[RPBE//rev-vdW-DF2] AlH3Br* + TiBr3* → TiHBr3* + AlH2Br* on Al3Ti(110) (Al termination) (remark: this method puts whole depositions too far uphill; the program warned about an electronic state): reaction energy with each species adsorbed separately = -0.47 eV
[optB88-vdW//r2SCAN+rVV10] bare ruthenium(0001), reaction Ru(EtCp)2 → C14H17Ru* + H* (by C-H scission; Ru(EtCp)2 = bis(ethylcyclopentadienyl)ruthenium) at a full inhibitor layer of (dimethylamino)trimethylsilane (bound by SiMe3(NMe2) → SiC5H14N* + ½ H2; 1.9 per nm²), less one molecule per cell,, 1.57 nm² cell (remark: not checked against measurements): energy of the adsorbed products relative to the separated reactants = -1.31 eV
[r2SCAN+rVV10] (110) surface of niobium carrying 7.3 F per nm² on the terrace, etch step *NbF3 + *F → NbF4(g) (the Nb is an adatom, and takes F from the terrace), 1.23 nm² cell (remark: not checked against measurements): reaction energy excluding product desorption = -0.05 eV, reaction energy, final state the adsorbed product in its most stable form found = -0.31 eV
[rev-vdW-DF2//r2SCAN+rVV10] a-SiO2 (4.1 OH/nm²), reaction [C2H3O2]* + MoF6 → F* + [C2H3O2]MoF5 at a full inhibitor layer of acetic acid (bound by AcOH + OH* → C2H3O2* + H2O; 3.4 per nm²), less one molecule per cell,, 1.45 nm² cell (remark: not checked against measurements; one patch of a glass that a learned potential made; the slab has a lower form): energy of the adsorbed products relative to the separated reactants = -0.87 eV, reaction energy to the fully separated products, referenced to the separated reactants = -0.06 eV
[HSE06-D3(BJ)//r2SCAN+rVV10 with a ωB97M-V cluster correction] biaxially strained H-covered Si(001)-(2×1), ε = −3.0%, reaction Ge (second layer) + Si (top layer) → Ge (top layer) + Si (second layer) (direct exchange between the top two layers; the two bonded atoms swap places directly, with no adatom or vacancy to help), 2.22 nm² cell (remark: not checked against measurements): reaction energy ΔE = 0.12 eV
[r2SCAN+rVV10//rev-vdW-DF2] the reaction acac* + NH3* → Hacac* + NH2* on Ir(211), Hacac: acetylacetone (enol), acac: acetylacetonate (remark: not checked against measurements): reaction energy with each species adsorbed separately = -0.05 eV
[r2SCAN+rVV10] bare Cu(111), reaction AlMe3 → AlMe2* + Me* (AlMe3 = trimethylaluminium) at a full inhibitor layer of acetic acid (bound by AcOH → C2H3O2* + ½ H2; 6.7 per nm²), 1.48 nm² cell (remark: not checked against measurements; the inhibitors move aside, over an unknown barrier): energy of the adsorbed products relative to the separated reactants = -1.71 eV
[rev-vdW-DF2//r2SCAN+rVV10] GaN(0001), with three F for every four top Ga atoms, etch step *GaF2 + *N + HF(g) + H2O(g) → *GaF2-F + *N-H + H2O(g) (HF splitting its H-F bond over GaF2 and N, with H2O as the proton's relay), 1.05 nm² cell (remark: not checked against measurements; other bonds change too; the polar slab has an unscreened field): energy of the separated products relative to the separated reactants = -0.55 eV
[optB88-vdW//rev-vdW-DF2] CH2CCHCHCHCHCC* → CH2CCHCH* + CHCHCC* step on the Si-terminated PtSi(011) surface, indexed with b < a < c (remark: not checked against measurements): reaction energy with each species adsorbed separately = -0.15 eV
[rev-vdW-DF2 on r2SCAN+rVV10 geometries] amorphous HfSiO4, reaction Si-O + H2 → Si-H + H-O of one molecule with one Si-O bond, at one 1.62 Å bond picked as typical, with the attacked Si bonded to 4 O, and the leaving O to 2 Si at an angle of 133° to the bond (remark: the same calculation in r2SCAN+rVV10 missed its lab check on reaction energies; a learned potential made the glass; other bonds change too; the search is unsure in glasses with a metal): E(product) − E(empty glass) − E(free molecule) = 1.22 eV
[optB88-vdW//rev-vdW-DF2] the reaction SiF(CH3)2* → Si(CH3)2* + F* on Mo(110) (remark: not checked against measurements): reaction energy with each species adsorbed separately = 0.10 eV
[r2SCAN+rVV10] amorphous Si3N4 with surface densities of 4.3 NH2 and 4.3 NH per nm², reaction [C5H7O2]* + Ru(dmbd)(CO)3 → [C5H7O2]Ru(dmbd)(CO)2* + CO (Ru(dmbd)(CO)3 = tricarbonyl(2,3-dimethylbutadiene)ruthenium) at a full inhibitor layer of acetylacetone (enol) (bound by Hacac + NH2* → C5H7O2* + NH3; 3.4 per nm²), less one molecule per cell,, 1.16 nm² cell (remark: not checked against measurements; its edge-sharing tetrahedra may be unusually reactive; one patch of a glass that a learned potential made; the slab has a lower form): energy of the adsorbed products relative to the separated reactants = 0.56 eV, reaction energy to the fully separated products, referenced to the separated reactants = 0.73 eV
[rev-vdW-DF2//r2SCAN+rVV10] clean TiN (100) facet, reaction Ru(tmm)(CO)3 → RuC7H6O3* (in which its C bonds to the surface's N; Ru(tmm)(CO)3 = tricarbonyl(trimethylenemethane)ruthenium), 1.16 nm² cell (remark: not checked against measurements): energy of the adsorbed products relative to the separated reactants = -0.96 eV
[rev-vdW-DF2] CCHCHCHCO* → CHCHCHC* + CO* on Rh(111) (remark: not checked against measurements): reaction energy with each species adsorbed separately = -0.66 eV
[rev-vdW-DF2//r2SCAN+rVV10] bare tungsten(110), reaction AlMe2(OiPr) → AlMe(OiPr)* + Me* (AlMe2(OiPr) = isopropoxodimethylaluminium) at a full inhibitor layer of (dimethylamino)trimethylsilane (bound by SiMe3(NMe2) → SiC5H14N* + ½ H2; 2.0 per nm²), 1.48 nm² cell (remark: not checked against measurements): energy of the adsorbed products relative to the separated reactants = -1.14 eV
[r2SCAN+rVV10] Hf2Si2O5N2 (amorphous), reaction Si-O + HF → Si-F + H-O of one molecule with one Si-O bond, at one 1.63 Å bond picked as typical, with the attacked Si bonded to 1 O and 3 N, and the leaving O to 2 Si at an angle of 132° to the bond (remark: this method missed its lab check on reaction energies; a learned potential made the glass; the search is unsure in glasses with a metal; the molecule splits at another bond first; the attacked bond doesn't fully break): E(product) − E(empty glass) − E(free molecule) = 0.10 eV